A Rh interstitial defect in diamond cubic silicon (No. 227) (spin-polarized, total moment 2 μB at charge state +1 and 1 μB at charge state 0) was studied in DD-r²SCAN (remark: such values missed their lab check), where its E(q = +1, Req of q = 0) − E(q = +1, Req of q = +1) equals 0.06 eV, its SHR in charge state +1, from the geometry of charge state 0 equals 4.1, its ħΩ (charge +1, +1/0 configuration coordinate) equals 15 meV, its E(q = 0, Req of q = +1) − E(q = 0, Req of q = 0) equals 0.03 eV, its SHR in charge state 0, from the geometry of charge state +1 equals 2.6 and its ħΩ (charge 0, +1/0 configuration coordinate) equals 11 meV.

Within LAK on r²SCAN geometries, a Zn atom (bonded to 4 O at 1.90 to 2.05 Å) in amorphous In-Ga-Zn oxide (In:Ga:Zn = 4:2:3) (defect-free, quenched sample 1) (remark: such values missed their lab check; a learned potential made the glass) is found to have a C_Q (e²qQ/h) of ⁶⁷Zn of 23.3 MHz.

Within r²SCAN+rVV10//rev-vdW-DF2, the reaction SiClF* → SiCl* + F* on Si-terminated tetragonal MoSi2(112) (remark: not checked against measurements; the surface itself rearranges) is found to have a reaction energy for separately adsorbed reactants and products of -0.26 eV.

In-doped Si3Ge (P-4m2, 1.5×10²¹ cm⁻³, 12.5% of Ge sites substituted) (atomically ordered alloy, neutral dopants on a regular lattice, r2SCAN cell of the dopant-free crystal, SOC off) was studied in r2SCAN (remark: not checked against measurements), where its valence band maximum relative to the Fermi level equals 0.397 eV and its energy difference between the conduction band edge and the Fermi level (Ec − EF) equals 0.772 eV.

a single As_Si defect 3.2 Å beneath the Si-terminated Mo3Si(110) surface was studied in BEEF-vdW on rescaled rev-vdW-DF2 geometries (remark: the same calculation in rev-vdW-DF2 missed its lab check on pure metals), where its substitution energy of As for Si (As referenced to gas-phase AsH3 minus 3/2 H2, Si to solid Si) equals 0.45 eV.

Within HSE06, near-interfacial V_O in model 2 of an amorphous SiO2/InGaZnO4 bilayer, both layers amorphous (layer: amorphous InGaZnO4, distance from interface 1: 4.2 Å, bonded atoms: 3 Ga) (remark: one site in one model; one charge is only metastable; the glass itself may hold the carrier; includes a wider rearrangement of the stack; not converged with the cell's size; a lower structure may be missing; this method missed its lab check; includes rebonding) is found to have a vertical trap level ET − EV(a-InGaZnO4) for charge +1 → +2 of 1.04 eV, a Franck-Condon relaxation energy in charge state +2 after the vertical transition from +1 of 2.29 eV and a mass-weighted distortion ΔQ (+2/+1) of 26.9 amu^½ Å.

Within RPBE on r²SCAN geometries, dissolved Al in WSi2 (I4/mmm) (rich limits set by the pure elements or spontaneous vacancies, ignoring other compounds) (remark: the same calculation in r2SCAN missed its lab check; may not be converged with the cell's size; this route is in doubt) is found to have an equilibrium Ea for Si-vacancy-assisted diffusion from the ground-state site, W-rich of 2.10 eV and a Si-rich equilibrium activation enthalpy of diffusion via V_Si, with its most stable site as the zero of energy of 2.56 eV.

the gas-phase protolysis NbF5 + N2H4 → Nb(NH2NH)F4 + HF was studied in transition-state theory with Eckart tunneling on PW6B95-D3(BJ)//ωB97X-D3(BJ) (remark: the same calculation in ωB97M-V missed its lab check on rates; the pair may be trapped as a complex), where its common logarithm of the high-pressure limiting rate coefficient in cm³ molecule⁻¹ s⁻¹ at 100 °C equals -16.6, its common logarithm of the high-pressure limiting rate coefficient in cm³ molecule⁻¹ s⁻¹ at 200 °C equals -16.2, its common logarithm of the high-pressure limiting rate coefficient in cm³ molecule⁻¹ s⁻¹ at 300 °C equals -15.9 and its common logarithm of the high-pressure limiting rate coefficient in cm³ molecule⁻¹ s⁻¹ at 400 °C equals -15.7.

Within r²SCAN on HSE06 geometries, a complex of a H interstitial defect and an O atom occupying a C lattice site in 4H-silicon carbide (4H polytype, charge 0, spin 1/2, on the quasi-cubic site of C, about C1 symmetry, nucleus: H with 2 Si at 1.55 to 1.74 Å, part of the defect, 1.74 Å from the atom with the most spin) (remark: this charge is never the stable one) is found to have an isotropic hyperfine constant a of the ¹H nucleus of -66.8 MHz, a T(¹H) (A∥ = A_iso + 2T) of 18.4 MHz and a spin density integrated over the atom's Voronoi cell of 0.083 electrons.

the gas-phase metathesis of MoCl5 with SiH3N(CH3)2 to form Mo(N(CH3)2)Cl4 and SiH3Cl was studied in ωB97X-D3(BJ), where its ΔS‡(298 K, 1 bar) relative to separated reactants on the doublet surface equals -218.5 J/(mol K) and its zero-point energy of the doublet transition state relative to the separated reactants equals 10.6 kJ mol⁻¹.

polar orthorhombic HfO2 (space group Pca2_1) with 6.25% of the cations replaced by In and 6.25% by Nb (cell relaxed to zero stress, single Hf28In2Nb2O64 SQS, lowest-energy polarization inversion path found with no imposed uniformity, 32 f.u.) was studied in r²SCAN+rVV10 (remark: not checked against measurements), where its ferroelectric switching barrier equals 51.8 meV per formula unit.

A complex of a vacancy on the O sublattice and a Mg atom occupying a Hf lattice site in baddeleyite-type hafnium oxide (ground-state structure at each charge state q) was studied in HSE06 (remark: not checked against measurements), where its ΔV_rel (q = -2, EF = EV) equals 0.1 Å^3, its V_rel (q = -2, EF = CBM) equals 0.0 Å^3, its strain derivative of the defect formation energy, dE_f/dε, for biaxial tension in the (001) plane, q = -2, EF at the VBM equals -67 meV/% and its linear coefficient of E_f(ε) for uniaxial stress in the [100] direction, ε > 0 in tension, charge state -2, εF at the VBM equals -83 meV/%.

An O atom (bonded to 2 In and 1 Ga; to 3 In and 1 Ga without the defect; 2.86 Å from the defect) at interstitial H (charge -1; as H on metal; nearest metals In at 1.8 Å, In at 1.9 Å, Ga at 2.8 Å, Ga at 3.2 Å and In at 3.5 Å) in In-Ga-O in the amorphous phase (In:Ga at. ratio 3:1) was studied in r2SCAN (remark: such values missed their lab check; a learned potential made the glass; usually not the lowest form at this charge), where its ¹⁷O quadrupolar coupling constant C_Q equals 3.94 MHz and its quadrupole asymmetry parameter η equals 0.27.

Within r²SCAN+rVV10, initially clean Au(100) after adsorption of 8.9 Br atoms per nm² (simulation cell with a 1.34 nm² cross-section parallel to the surface) (remark: a rebuilt layer, which a real surface needn't reach; from a provisional projection) is found to have a mean ICOHP before the modification step for the back bonds to gold that remain intact, at a lifted surface gold atom bonded to 2 of the added bromine atoms of -0.83 eV and a mean ICOHP of the surviving back bonds to gold after modification, for a lifted surface gold atom bonded to 2 of the added bromine atoms of -1.17 eV.

Within rev-vdW-DF2, solid Zr(C14H20NSi2)(NMe2) (C14H20NSi2 has SMILES C[Si](C)([N-][Si](C)(C)[c-]1cccc1)[c-]1cccc1) (P21/c molecular crystal with 4 formula units in the primitive unit cell) is found to have a d_avg(Zr–N) of 2.137 Å, a d_avg(Zr–C) of 2.544 Å, a smallest intermolecular H–H separation of 2.11 Å, a smallest intermolecular C–H separation of 2.69 Å and a smallest intermolecular C–C separation of 3.50 Å.

Within ωB97M-V//ωB97X-D3(BJ), gaseous PHCl2 (name: dichlorophosphine) is found to have a vertical IE of 10.20 eV.

gaseous GaMe2 was studied in ωB97M-V//PBE0-D3(BJ), where its spin multiplicity of the ground state equals 2.

A W atom occupying a Ga lattice site in gallium aluminum nitride GaAl7N8 (No. 8) (ordered alloy, chemical potentials referenced to the elemental phases) was studied in HSE06 (remark: a hybrid suits this metal reservoir poorly; not checked against measurements), where its defect formation energy at the valence band maximum (q = -1) equals 9.36 eV and its defect formation energy at the valence band maximum (q = -2) equals 14.32 eV.

Within r²SCAN+rVV10//rev-vdW-DF2, RuCl2(CO)2(a) → RuCl2(CO)(a) + CO(a) on nitrogen-precovered ruthenium (0001) at 5.9 N nm⁻² (1.02 nm² of surface per periodic cell) (remark: this method puts whole depositions too far uphill; the layer rearranges into a higher form than its reference, and a lower one may exist) is found to have a reaction energy for separately adsorbed reactants and products of -0.25 eV.

Within LAK with a full core hole on r²SCAN geometries, an O atom (of a hydroxyl; neighbours Zn at 2.09 Å (which has 4 O), Zn at 2.11 Å (4 O), In at 2.26 Å (6 O); H at 0.975 Å; 0.98 Å from the defect) at interstitial H (charge +1; as a hydroxyl; nearest metals Zn at 2.4 Å, In at 2.5 Å, Zn at 2.6 Å, Ga at 3.3 Å and Ga at 3.7 Å) in amorphous InGaZnO4 with a low mass density of 4.75 g cm⁻³ (remark: such values missed their lab check; a learned potential made the glass) is found to have an oxygen K-edge absorption threshold shift ΔE relative to the same atom in the absence of the defect of 2.24 eV and an E_centroid(with defect) − E_centroid(without defect) for the same atom's O K-edge absorption of 0.66 eV.

Within r²SCAN+rVV10, the etch step (*O)2SiF2 + FNO(g) → (*O)SiF3 + *ONO (FNO breaking the Si-O back bond) on α-quartz SiO2(0001) with a silanol number of 9.7 OH/nm² (all geminal) (computational cell spanning 1.44 nm² in the surface plane) (remark: charges from the smooth valence density) is found to have a Σq_Bader (gas-derived atoms, products adsorbed) of -0.65 e.

Within scalar-relativistic PBE0, an isolated pair of neutral Cr and Xe atoms (lowest electronic state found, head-on collision, by centre-of-mass energy) (remark: not checked against measurements) is found to have a distance of closest approach at 1 eV of 2.393 Å, a distance of closest approach at 3 eV of 2.098 Å, a distance of closest approach at 10 eV of 1.764 Å, a distance of closest approach at 30 eV of 1.458 Å, a distance of closest approach at 100 eV of 1.141 Å and a distance of closest approach at 300 eV of 0.874 Å.

The reaction C6H11O* + H2 → C6H12O + H* at a full inhibitor layer of 3-hexyne (bound by hexyne + H* → C6H11*; 3.0 per nm²) on hydroxylated monoclinic ZrO2(-111), with 4.5 bridging OH per nm² (1.33 nm² cell) was studied in r²SCAN+rVV10 (remark: this method missed its lab check on layers' densities and losses), where its reaction energy before product desorption, relative to the separated reactants equals 1.16 eV, its ΔE_rxn (separated reactants → separated products) equals 2.16 eV and its energy of desorption of the volatile product equals 1.00 eV.

The reaction [CH3O]* + Mo(PhEt)2 → [CH3O]Mo(PhEt)* + PhEt (Mo(PhEt)2 = bis(ethylbenzene)molybdenum) at a full inhibitor layer of trimethoxy(propyl)silane (bound by Si(nPr)(OMe)3 → SiC5H13O2* + CH3O*; 1.7 per nm²), less one molecule per cell, on bare TiN(100) surface (1.78 nm² supercell, gas pressure 10 Pa) was studied in transition-state theory on optB88-vdW//r²SCAN+rVV10 (remark: not checked against measurements; from a constrained structure, not a true saddle; its electronic state is in doubt; with estimated vibrations), where its decadic logarithm of the rate coefficient in s⁻¹ for reaction out of the adsorbed state at 250 °C equals -10.4.